Relaxed structures from a DFT study of Mn at the coincidence interface of Ru(0001) with TiN(001)

They can include metastable forms and reference structures, such as a clean host or a free molecule. Learned potentials proposed many of the starting structures, and made any amorphous part.

A periodic cell (MnN44Ru95Ti44, net moment 2.6 μB), relaxed in r2SCAN with the first 38 atoms held:
184
Lattice="-2.7043 9.368 0 -10.8172 0 0 -0.429 -0.5017 21.4518" pbc="T T T"
Ti -2.168 0.465 18.149
N -4.201 0.799 18.135
Ti -6.295 1.341 18.107
N -8.354 1.766 18.148
Ti -3.885 2.95 18.144
N -5.932 3.42 18.097
Ti -7.97 3.885 18.119
Ti -5.561 5.494 18.135
N -7.658 6.037 18.132
Ti -9.691 6.379 18.146
N -5.207 7.596 18.126
Ti -7.274 8.098 18.121
N -9.36 8.602 18.129
N -10.891 -0.011 18.208
Ti -10.409 2.086 18.245
N -1.807 2.53 18.185
N -10.05 4.297 18.181
Ti -12.274 4.745 18.24
N -3.506 5.061 18.154
N -11.797 6.827 18.204
Ti -3.165 7.312 18.187
Ti -11.395 8.887 18.195
Ru -6.598 -0.209 20.249
Ru -7.976 2.171 20.239
Ru -5.228 7.061 20.241
Ru -3.906 0.036 20.282
Ru -2.406 2.287 20.295
Ru -9.383 4.516 20.277
Ru -3.836 4.66 20.254
Ru -7.951 6.779 20.281
Ru -1.024 -0.087 20.388
Ru -5.298 2.245 20.419
Ru -6.622 4.506 20.42
Ru -10.725 6.883 20.445
Ru -9.309 -0.116 20.604
Ru -13.286 6.917 20.571
Ru -10.657 2.24 20.667
Ru -11.979 4.565 20.661
Ru -4.794 1.176 0.988
Ru -2.085 1.176 1.025
Ru -6.16 3.5 1.039
Ru -3.444 3.53 1.038
Ru -7.502 5.832 1.011
Ru -4.797 5.891 1.011
Ru -8.838 8.175 1.007
Ru -6.155 8.231 0.954
Ru -7.469 1.17 1.064
Ru -8.828 3.533 1.123
Ru -10.18 5.876 1.149
Ru -2.123 5.862 1.148
Ru -3.462 8.207 1.059
Ru -10.22 1.184 1.206
Ru -11.591 3.514 1.199
Ru -11.558 8.218 1.186
Ru -6.135 0.393 3.163
Ru -3.444 0.396 3.176
Ru -0.766 0.39 3.238
Ru -7.496 2.736 3.186
Ru -4.791 2.738 3.179
Ru -2.121 2.722 3.213
Ru -8.847 5.085 3.201
Ru -6.135 5.087 3.18
Ru -3.469 5.076 3.192
Ru -10.2 7.433 3.214
Ru -7.487 7.429 3.163
Ru -4.811 7.429 3.168
Ru -8.855 0.41 3.257
Ru -10.207 2.751 3.266
Ru -11.566 5.092 3.256
Ru -12.934 7.43 3.252
Ru -7.515 1.183 5.322
Ru -4.777 1.181 5.292
Ru -6.145 3.517 5.293
Ru -7.507 5.86 5.284
Ru -4.771 5.896 5.343
Ru -8.859 8.203 5.304
Ru -6.131 8.224 5.314
Ru -10.223 1.184 5.395
Ru -2.091 1.183 5.387
Ru -11.577 3.523 5.373
Ru -8.864 3.53 5.357
Ru -3.425 3.538 5.363
Ru -10.214 5.873 5.354
Ru -2.103 5.875 5.371
Ru -11.581 8.225 5.373
Ru -3.451 8.217 5.388
Ru -6.153 0.402 7.347
Ru -6.115 5.098 7.344
Ru -7.526 2.733 7.402
Ru -4.77 2.747 7.408
Ru -8.89 5.087 7.431
Ru -10.245 7.439 7.446
Ru -7.494 7.431 7.359
Ru -3.447 0.399 7.519
Ru -2.096 2.721 7.548
Ru -10.21 2.781 7.54
Ru -11.548 5.109 7.51
Ru -3.447 5.085 7.516
Ru -4.814 7.441 7.531
Ru -8.868 0.434 7.556
Ru -0.745 0.381 7.599
Ru -12.908 7.444 7.566
Ru -6.162 3.559 9.338
Ru -7.469 5.844 9.333
Mn -8.85 8.201 9.325
Ru -7.415 1.233 9.548
Ru -4.871 1.199 9.458
Ru -11.509 3.62 9.593
Ru -2.012 5.875 9.579
Ru -10.195 1.328 9.723
Ru -3.485 3.45 9.742
Ru -8.744 3.588 9.733
Ru -4.908 5.827 9.71
Ru -3.399 8.086 9.72
Ru -6.358 8.192 9.659
Ru -2.105 1.036 9.766
Ru -10.149 5.945 9.771
Ru -11.536 8.331 9.756
Ti -4.141 0.789 11.817
N -6.321 1.266 11.775
N -3.798 3.044 11.847
Ti -5.847 3.342 11.758
N -8.071 3.802 11.821
N -5.496 5.576 11.816
Ti -7.695 6.031 11.754
N -7.244 8.106 11.785
Ti -10.844 0.005 11.886
N -2.097 0.508 11.875
Ti -8.432 1.719 11.856
N -10.464 2.068 11.87
Ti -1.746 2.608 11.864
Ti -10.146 4.228 11.883
N -12.186 4.682 11.9
Ti -3.42 5.157 11.858
N -9.759 6.349 11.854
Ti -11.826 6.767 11.896
N -3.101 7.305 11.867
Ti -5.132 7.646 11.853
Ti -9.428 8.576 11.88
N -11.462 8.872 11.876
N -4.207 0.861 13.915
Ti -6.296 1.304 13.922
N -8.383 1.705 13.944
Ti -3.828 2.993 13.938
N -5.929 3.416 13.887
Ti -8.008 3.862 13.905
Ti -5.558 5.514 13.905
N -7.641 5.963 13.896
Ti -9.73 6.375 13.947
N -5.185 7.673 13.94
Ti -7.269 8.079 13.931
N -9.365 8.519 13.919
N -10.841 0.006 13.973
Ti -2.114 0.465 13.958
Ti -10.476 2.106 13.985
N -1.742 2.567 13.969
N -10.104 4.255 13.97
Ti -12.196 4.691 13.992
N -3.462 5.124 13.955
N -11.825 6.812 13.972
Ti -3.1 7.277 13.984
Ti -11.466 8.914 13.972
Ti -4.205 0.826 16.02
N -6.296 1.294 16.03
N -3.84 2.979 16.045
Ti -5.925 3.409 16.007
N -8.015 3.849 16.03
N -5.562 5.538 16.03
Ti -7.644 5.999 16.017
Ti -5.192 7.643 16.04
N -7.279 8.098 16.035
Ti -9.367 8.562 16.016
Ti -10.841 0.021 16.081
N -2.117 0.43 16.062
Ti -8.388 1.726 16.054
N -10.477 2.139 16.106
Ti -1.744 2.587 16.094
Ti -10.111 4.244 16.092
N -12.19 4.688 16.112
Ti -3.474 5.113 16.062
N -9.737 6.397 16.058
Ti -11.824 6.802 16.078
N -3.096 7.242 16.09
N -11.464 8.954 16.087

A periodic cell (MnN44Ru95Ti44, net moment 1.9 μB), relaxed in r2SCAN with the first 38 atoms held:
184
Lattice="-2.7043 9.368 0 -10.8172 0 0 -0.429 -0.5017 21.4518" pbc="T T T"
Ti -2.168 0.465 18.149
N -4.201 0.799 18.135
Ti -6.295 1.341 18.107
N -8.354 1.766 18.148
Ti -3.885 2.95 18.144
N -5.932 3.42 18.097
Ti -7.97 3.885 18.119
Ti -5.561 5.494 18.135
N -7.658 6.037 18.132
Ti -9.691 6.379 18.146
N -5.207 7.596 18.126
Ti -7.274 8.098 18.121
N -9.36 8.602 18.129
N -10.891 -0.011 18.208
Ti -10.409 2.086 18.245
N -1.807 2.53 18.185
N -10.05 4.297 18.181
Ti -12.274 4.745 18.24
N -3.506 5.061 18.154
N -11.797 6.827 18.204
Ti -3.165 7.312 18.187
Ti -11.395 8.887 18.195
Ru -6.598 -0.209 20.249
Ru -7.976 2.171 20.239
Ru -5.228 7.061 20.241
Ru -3.906 0.036 20.282
Ru -2.406 2.287 20.295
Ru -9.383 4.516 20.277
Ru -3.836 4.66 20.254
Ru -7.951 6.779 20.281
Ru -1.024 -0.087 20.388
Ru -5.298 2.245 20.419
Ru -6.622 4.506 20.42
Ru -10.725 6.883 20.445
Ru -9.309 -0.116 20.604
Ru -13.286 6.917 20.571
Ru -10.657 2.24 20.667
Ru -11.979 4.565 20.661
Ru -4.797 1.172 0.988
Ru -2.083 1.174 1.024
Ru -6.158 3.498 1.046
Ru -3.442 3.527 1.037
Ru -7.501 5.83 1.012
Ru -4.797 5.888 1.012
Ru -8.837 8.175 0.999
Ru -6.154 8.228 0.962
Ru -7.466 1.164 1.067
Ru -8.827 3.53 1.12
Ru -10.18 5.873 1.148
Ru -2.122 5.861 1.149
Ru -3.461 8.204 1.059
Ru -10.22 1.182 1.203
Ru -11.591 3.512 1.198
Ru -11.558 8.215 1.191
Ru -6.134 0.387 3.183
Ru -3.443 0.391 3.166
Ru -0.764 0.385 3.234
Ru -7.494 2.73 3.184
Ru -4.791 2.734 3.177
Ru -2.12 2.718 3.212
Ru -8.845 5.081 3.196
Ru -6.135 5.082 3.182
Ru -3.468 5.071 3.19
Ru -10.199 7.429 3.212
Ru -7.487 7.423 3.16
Ru -4.811 7.424 3.172
Ru -8.852 0.406 3.251
Ru -10.206 2.747 3.264
Ru -11.564 5.09 3.257
Ru -12.93 7.426 3.256
Ru -7.505 1.167 5.329
Ru -4.78 1.176 5.29
Ru -6.146 3.507 5.298
Ru -7.506 5.854 5.287
Ru -4.774 5.884 5.342
Ru -8.861 8.2 5.294
Ru -6.132 8.221 5.322
Ru -10.224 1.177 5.389
Ru -2.085 1.178 5.383
Ru -11.577 3.519 5.371
Ru -8.865 3.521 5.35
Ru -3.427 3.531 5.36
Ru -10.213 5.874 5.364
Ru -2.105 5.868 5.369
Ru -11.573 8.217 5.387
Ru -3.452 8.209 5.379
Mn -6.161 0.386 7.351
Ru -7.527 2.728 7.4
Ru -4.771 2.748 7.417
Ru -8.885 5.069 7.426
Ru -6.124 5.091 7.354
Ru -7.486 7.422 7.352
Ru -8.883 0.421 7.548
Ru -3.428 0.392 7.502
Ru -2.1 2.714 7.543
Ru -10.21 2.772 7.533
Ru -11.55 5.109 7.506
Ru -3.455 5.066 7.513
Ru -10.256 7.431 7.482
Ru -4.813 7.43 7.53
Ru -0.744 0.376 7.598
Ru -12.917 7.43 7.56
Ru -6.167 3.535 9.345
Ru -7.488 5.861 9.335
Ru -4.895 1.165 9.427
Ru -8.846 8.233 9.368
Ru -7.412 1.206 9.542
Ru -11.516 3.597 9.577
Ru -2.03 5.855 9.577
Ru -6.307 8.185 9.631
Ru -10.202 1.321 9.717
Ru -8.769 3.591 9.715
Ru -4.919 5.813 9.714
Ru -3.412 8.068 9.722
Ru -2.087 1.044 9.76
Ru -3.485 3.438 9.753
Ru -10.168 5.922 9.775
Ru -11.543 8.312 9.753
Ti -4.132 0.813 11.804
N -6.312 1.28 11.795
Ti -8.428 1.733 11.83
Ti -5.847 3.373 11.77
N -8.073 3.811 11.815
N -5.501 5.58 11.822
Ti -7.706 6.03 11.757
N -7.226 8.125 11.791
Ti -9.428 8.587 11.8
Ti -10.846 0.007 11.884
N -2.096 0.516 11.876
N -10.464 2.07 11.868
Ti -1.743 2.617 11.867
N -3.801 3.047 11.851
Ti -10.154 4.226 11.882
N -12.194 4.688 11.919
Ti -3.422 5.157 11.86
N -9.766 6.345 11.854
Ti -11.831 6.764 11.895
N -3.106 7.309 11.869
Ti -5.136 7.646 11.856
N -11.465 8.874 11.869
N -4.205 0.866 13.909
Ti -6.298 1.302 13.925
N -8.383 1.708 13.937
Ti -3.829 2.995 13.943
N -5.931 3.42 13.89
Ti -8.01 3.862 13.905
Ti -5.561 5.524 13.912
N -7.645 5.969 13.895
Ti -9.733 6.386 13.946
N -5.186 7.68 13.941
Ti -7.28 8.091 13.921
N -9.362 8.522 13.911
N -10.838 0.009 13.97
Ti -2.116 0.467 13.959
Ti -10.47 2.105 13.982
N -1.741 2.569 13.972
N -10.104 4.258 13.971
Ti -12.195 4.695 13.998
N -3.464 5.129 13.958
N -11.825 6.817 13.971
Ti -3.097 7.282 13.985
Ti -11.454 8.917 13.966
Ti -4.206 0.828 16.018
N -6.295 1.294 16.031
N -3.84 2.981 16.047
Ti -5.926 3.413 16.006
N -8.016 3.851 16.03
N -5.562 5.54 16.032
Ti -7.645 6.002 16.017
Ti -5.189 7.645 16.043
N -7.281 8.101 16.031
Ti -9.367 8.564 16.028
Ti -10.84 0.023 16.078
N -2.116 0.431 16.062
Ti -8.385 1.726 16.052
N -10.476 2.14 16.105
Ti -1.743 2.587 16.094
Ti -10.111 4.244 16.092
N -12.19 4.689 16.114
Ti -3.475 5.114 16.064
N -9.736 6.401 16.056
Ti -11.823 6.806 16.077
N -3.096 7.245 16.09
N -11.461 8.956 16.084

A periodic cell (MnN44Ru95Ti44, net moment 2.6 μB), relaxed in r2SCAN with the first 38 atoms held:
184
Lattice="-2.7043 9.368 0 -10.8172 0 0 -0.429 -0.5017 21.4518" pbc="T T T"
Ti -2.168 0.465 18.149
N -4.201 0.799 18.135
Ti -6.295 1.341 18.107
N -8.354 1.766 18.148
Ti -3.885 2.95 18.144
N -5.932 3.42 18.097
Ti -7.97 3.885 18.119
Ti -5.561 5.494 18.135
N -7.658 6.037 18.132
Ti -9.691 6.379 18.146
N -5.207 7.596 18.126
Ti -7.274 8.098 18.121
N -9.36 8.602 18.129
N -10.891 -0.011 18.208
Ti -10.409 2.086 18.245
N -1.807 2.53 18.185
N -10.05 4.297 18.181
Ti -12.274 4.745 18.24
N -3.506 5.061 18.154
N -11.797 6.827 18.204
Ti -3.165 7.312 18.187
Ti -11.395 8.887 18.195
Ru -6.598 -0.209 20.249
Ru -7.976 2.171 20.239
Ru -5.228 7.061 20.241
Ru -3.906 0.036 20.282
Ru -2.406 2.287 20.295
Ru -9.383 4.516 20.277
Ru -3.836 4.66 20.254
Ru -7.951 6.779 20.281
Ru -1.024 -0.087 20.388
Ru -5.298 2.245 20.419
Ru -6.622 4.506 20.42
Ru -10.725 6.883 20.445
Ru -9.309 -0.116 20.604
Ru -13.286 6.917 20.571
Ru -10.657 2.24 20.667
Ru -11.979 4.565 20.661
Ru -4.793 1.172 0.983
Ru -2.08 1.173 1.022
Ru -6.155 3.498 1.045
Ru -3.438 3.528 1.036
Ru -7.5 5.831 1.009
Ru -4.792 5.888 1.01
Ru -8.833 8.171 0.997
Ru -6.151 8.229 0.952
Ru -7.466 1.166 1.066
Ru -8.823 3.529 1.121
Ru -10.177 5.874 1.147
Ru -2.121 5.858 1.15
Ru -3.456 8.203 1.066
Ru -10.216 1.182 1.205
Ru -11.587 3.513 1.205
Ru -11.553 8.215 1.184
Ru -6.129 0.387 3.163
Ru -3.438 0.391 3.169
Ru -0.758 0.383 3.234
Ru -7.488 2.729 3.185
Ru -4.786 2.73 3.173
Ru -2.113 2.715 3.207
Ru -8.841 5.081 3.196
Ru -6.132 5.082 3.171
Ru -3.46 5.07 3.205
Ru -12.924 7.427 3.249
Ru -10.195 7.428 3.216
Ru -7.482 7.424 3.162
Ru -4.806 7.426 3.162
Ru -8.846 0.404 3.254
Ru -10.2 2.746 3.266
Ru -11.556 5.089 3.253
Ru -7.502 1.174 5.331
Ru -4.77 1.173 5.292
Ru -8.853 3.52 5.349
Ru -6.135 3.511 5.292
Ru -3.413 3.532 5.34
Ru -7.498 5.854 5.285
Ru -4.763 5.882 5.316
Ru -8.851 8.196 5.295
Ru -6.118 8.215 5.315
Ru -10.214 1.175 5.388
Ru -2.073 1.177 5.38
Ru -11.57 3.522 5.376
Ru -10.207 5.871 5.364
Ru -2.1 5.866 5.355
Ru -11.569 8.211 5.386
Ru -3.436 8.202 5.388
Ru -6.102 5.086 7.347
Ru -7.478 7.418 7.344
Ru -6.139 0.392 7.359
Ru -7.514 2.728 7.399
Ru -4.756 2.739 7.396
Ru -8.875 5.069 7.426
Ru -3.414 0.385 7.491
Ru -2.076 2.708 7.543
Ru -10.195 2.77 7.535
Ru -11.533 5.097 7.516
Ru -10.231 7.435 7.482
Ru -4.796 7.432 7.527
Ru -8.863 0.419 7.554
Ru -0.731 0.375 7.596
Mn -3.442 5.074 7.569
Ru -12.902 7.429 7.579
Ru -6.135 3.534 9.335
Ru -7.472 5.859 9.327
Ru -4.835 1.178 9.422
Ru -8.817 8.218 9.393
Ru -7.395 1.221 9.555
Ru -11.508 3.585 9.578
Ru -1.997 5.848 9.63
Ru -6.283 8.182 9.611
Ru -10.166 1.323 9.72
Ru -8.738 3.582 9.73
Ru -3.404 8.045 9.725
Ru -2.074 1.032 9.764
Ru -3.469 3.405 9.794
Ru -4.935 5.825 9.755
Ru -10.135 5.926 9.762
Ru -11.52 8.319 9.759
Ti -4.147 0.804 11.816
N -6.331 1.285 11.802
Ti -5.861 3.376 11.768
N -8.074 3.813 11.824
N -5.508 5.575 11.838
Ti -7.716 6.024 11.759
N -7.238 8.123 11.801
Ti -9.433 8.594 11.805
Ti -10.856 0.014 11.877
N -2.104 0.513 11.88
Ti -8.435 1.731 11.858
N -10.471 2.075 11.872
Ti -1.742 2.612 11.873
N -3.807 3.047 11.866
Ti -10.156 4.225 11.881
N -12.203 4.7 11.89
Ti -3.437 5.15 11.857
N -9.771 6.344 11.854
Ti -11.826 6.774 11.887
N -3.11 7.314 11.863
Ti -5.146 7.653 11.863
N -11.47 8.879 11.875
N -4.212 0.865 13.915
Ti -6.304 1.304 13.928
N -8.39 1.71 13.946
Ti -3.834 2.994 13.94
N -5.936 3.42 13.895
Ti -8.016 3.867 13.914
Ti -5.564 5.524 13.913
N -7.65 5.97 13.899
Ti -9.74 6.386 13.948
N -5.192 7.679 13.944
Ti -7.285 8.088 13.926
N -9.368 8.523 13.918
N -10.844 0.01 13.97
Ti -2.118 0.466 13.964
Ti -10.479 2.108 13.986
N -1.746 2.571 13.973
N -10.11 4.26 13.969
Ti -12.202 4.7 13.991
N -3.468 5.129 13.96
N -11.831 6.817 13.97
Ti -3.1 7.281 13.981
Ti -11.464 8.913 13.968
Ti -4.209 0.826 16.021
N -6.298 1.294 16.033
N -3.843 2.982 16.047
Ti -5.929 3.413 16.01
N -8.019 3.852 16.033
N -5.564 5.54 16.034
Ti -7.649 6.004 16.018
Ti -5.191 7.644 16.044
N -7.284 8.101 16.033
Ti -9.369 8.565 16.034
Ti -10.844 0.023 16.08
N -2.119 0.432 16.064
Ti -8.39 1.725 16.053
N -10.48 2.141 16.107
Ti -1.745 2.589 16.095
Ti -10.115 4.245 16.091
N -12.193 4.691 16.111
Ti -3.475 5.115 16.063
N -9.739 6.401 16.057
Ti -11.825 6.805 16.077
N -3.098 7.245 16.088
N -11.464 8.956 16.085

A periodic cell (MnN44Ru95Ti44, net moment 2.9 μB), relaxed in r2SCAN with the first 38 atoms held:
184
Lattice="-2.7043 9.368 0 -10.8172 0 0 -0.429 -0.5017 21.4518" pbc="T T T"
Ti -2.168 0.465 18.149
N -4.201 0.799 18.135
Ti -6.295 1.341 18.107
N -8.354 1.766 18.148
Ti -3.885 2.95 18.144
N -5.932 3.42 18.097
Ti -7.97 3.885 18.119
Ti -5.561 5.494 18.135
N -7.658 6.037 18.132
Ti -9.691 6.379 18.146
N -5.207 7.596 18.126
Ti -7.274 8.098 18.121
N -9.36 8.602 18.129
N -10.891 -0.011 18.208
Ti -10.409 2.086 18.245
N -1.807 2.53 18.185
N -10.05 4.297 18.181
Ti -12.274 4.745 18.24
N -3.506 5.061 18.154
N -11.797 6.827 18.204
Ti -3.165 7.312 18.187
Ti -11.395 8.887 18.195
Ru -6.598 -0.209 20.249
Ru -7.976 2.171 20.239
Ru -5.228 7.061 20.241
Ru -3.906 0.036 20.282
Ru -2.406 2.287 20.295
Ru -9.383 4.516 20.277
Ru -3.836 4.66 20.254
Ru -7.951 6.779 20.281
Ru -1.024 -0.087 20.388
Ru -5.298 2.245 20.419
Ru -6.622 4.506 20.42
Ru -10.725 6.883 20.445
Ru -9.309 -0.116 20.604
Ru -13.286 6.917 20.571
Ru -10.657 2.24 20.667
Ru -11.979 4.565 20.661
Ru -4.793 1.174 0.987
Ru -2.083 1.175 1.024
Ru -6.157 3.499 1.039
Ru -3.441 3.528 1.037
Ru -7.5 5.832 1.012
Ru -4.795 5.891 1.006
Ru -8.836 8.173 1
Ru -6.151 8.229 0.955
Ru -7.467 1.167 1.066
Ru -8.825 3.53 1.12
Ru -10.177 5.875 1.146
Ru -3.461 8.204 1.059
Ru -10.218 1.182 1.202
Ru -11.59 3.513 1.199
Ru -2.12 5.86 1.154
Ru -11.554 8.216 1.185
Ru -6.132 0.388 3.164
Ru -3.44 0.393 3.17
Ru -0.763 0.387 3.229
Ru -7.492 2.732 3.183
Ru -4.788 2.733 3.178
Ru -2.118 2.72 3.213
Ru -8.841 5.082 3.195
Ru -6.133 5.084 3.177
Ru -3.466 5.073 3.194
Ru -12.93 7.428 3.25
Ru -10.197 7.43 3.219
Ru -7.484 7.426 3.162
Ru -4.807 7.425 3.173
Ru -8.849 0.408 3.25
Ru -10.202 2.747 3.261
Ru -11.562 5.09 3.256
Ru -7.506 1.175 5.328
Ru -4.775 1.177 5.296
Ru -6.144 3.515 5.292
Ru -7.5 5.855 5.287
Ru -4.775 5.888 5.337
Ru -8.858 8.196 5.303
Ru -6.12 8.219 5.322
Ru -10.221 1.177 5.386
Ru -2.078 1.181 5.386
Ru -11.574 3.515 5.368
Ru -8.862 3.522 5.35
Ru -3.42 3.528 5.358
Ru -10.206 5.878 5.351
Ru -2.102 5.872 5.382
Ru -11.561 8.217 5.369
Ru -3.45 8.211 5.386
Ru -7.483 7.424 7.346
Ru -6.149 0.391 7.356
Ru -7.527 2.727 7.394
Ru -4.767 2.737 7.404
Ru -8.888 5.074 7.431
Ru -6.12 5.091 7.359
Ru -3.425 0.396 7.498
Ru -10.207 2.771 7.536
Ru -11.545 5.107 7.484
Ru -3.456 5.069 7.512
Ru -12.907 7.44 7.521
Ru -10.246 7.434 7.492
Ru -4.798 7.425 7.543
Ru -8.871 0.429 7.554
Ru -0.735 0.37 7.599
Ru -2.093 2.72 7.552
Ru -6.158 3.525 9.339
Ru -7.493 5.864 9.331
Ru -4.854 1.184 9.434
Ru -8.826 8.227 9.388
Ru -7.418 1.206 9.546
Mn -2.073 5.803 9.512
Ru -11.51 3.609 9.584
Ru -6.286 8.18 9.626
Ru -10.179 1.328 9.723
Ru -8.77 3.593 9.719
Ru -4.942 5.803 9.713
Ru -3.391 8.009 9.741
Ru -2.079 1.029 9.767
Ru -3.494 3.41 9.752
Ru -10.115 5.94 9.755
Ru -11.505 8.344 9.759
Ti -4.14 0.8 11.821
N -6.323 1.283 11.806
Ti -5.847 3.381 11.765
N -8.079 3.814 11.819
N -5.506 5.575 11.826
Ti -7.702 6.028 11.77
N -9.766 6.348 11.85
N -7.227 8.121 11.8
Ti -9.432 8.59 11.803
Ti -10.848 0.005 11.874
N -2.096 0.513 11.874
Ti -8.43 1.741 11.855
N -10.465 2.071 11.868
Ti -1.748 2.62 11.861
N -3.803 3.045 11.852
Ti -10.159 4.241 11.877
N -12.208 4.711 11.894
Ti -3.427 5.155 11.907
Ti -11.839 6.768 11.929
N -3.092 7.285 11.857
Ti -5.134 7.639 11.856
N -11.467 8.877 11.872
N -4.208 0.865 13.915
Ti -6.3 1.305 13.924
N -8.386 1.71 13.944
Ti -3.831 2.986 13.944
N -5.933 3.419 13.893
Ti -8.016 3.863 13.911
Ti -5.567 5.523 13.919
N -7.646 5.97 13.9
Ti -9.729 6.389 13.947
N -5.185 7.678 13.942
Ti -7.278 8.092 13.925
N -9.363 8.524 13.918
N -10.84 0.009 13.967
Ti -2.111 0.467 13.957
Ti -10.479 2.105 13.979
N -1.742 2.57 13.969
N -10.108 4.259 13.968
Ti -12.191 4.691 13.997
N -3.468 5.125 13.967
N -11.823 6.818 13.976
Ti -3.098 7.285 13.988
Ti -11.457 8.922 13.964
Ti -4.205 0.826 16.02
N -6.296 1.294 16.032
N -3.841 2.98 16.048
Ti -5.927 3.412 16.01
N -8.017 3.852 16.032
N -5.563 5.54 16.036
Ti -7.647 6.003 16.017
Ti -5.188 7.645 16.043
N -7.282 8.1 16.033
Ti -9.367 8.566 16.035
Ti -10.843 0.021 16.08
N -2.117 0.432 16.062
Ti -8.388 1.729 16.054
N -10.478 2.141 16.104
Ti -1.742 2.588 16.094
Ti -10.113 4.244 16.092
N -12.19 4.69 16.118
Ti -3.473 5.115 16.056
N -9.737 6.401 16.058
Ti -11.823 6.803 16.07
N -3.096 7.246 16.092
N -11.462 8.957 16.084
